DFT results

WSSe [R3m], 2D sheet, thickness of 3 layers by HSE06 (remark: doubtful) => electron affinity χ 3.1 eV
Co2NiSi6 [I4/mmm], copper-on-nickel substitution (Cu_Ni), 1-in-5 replacement by r²SCAN => average DOS within approximately ±0.4 eV of the Fermi level 0.202 states/eV per atom
CuSe, (110) thin film, thickness ~8 Å, Te replacing the outermost Se atoms by PBEsol => average DOS within approximately ±0.2 eV of the Fermi level 1.049 states/eV per atom
CoNiGe4 [R-3m], neutral cobalt vacancy (V_Co), 24-atom supercell by PBEsol => average displacement of first-nearest-neighbor atoms away from the defect site -0.032 Å, largest host-atom relaxation distance 0.098 Å
CuAgAl2S4 [I-4] by PBE => reciprocal of the direction-averaged inverse hole effective mass 0.884 mₑ, shear modulus (VRH average) 27.27 GPa, VRH-averaged elastic modulus E 72.61 GPa, maximum phonon frequency at Γ (simulation cell) 431.2 cm^-1, formation energy referenced to the I-42d phases of CuAlS2 and AgAlS2 12.55 meV atom⁻¹, polycrystalline Poisson's ratio ν (Hill average) 0.331
ScInN2 [R-3m] by MACE-MPA-0+D3(BJ) (machine-learned potential) (remark: without LO-TO splitting) => highest optical phonon frequency at Γ 571 cm^-1
ordered In0.5Ga0.5Se0.5Te0.5 [P3m1], 2D sheet, thickness of 2 layers by PBE+D3(BJ) => cleavage energy Ecl 0.3 J/m²
ZrGeSi4N8 [F-43m] by PBE => reciprocal of the direction-averaged inverse hole effective mass 1.639 mₑ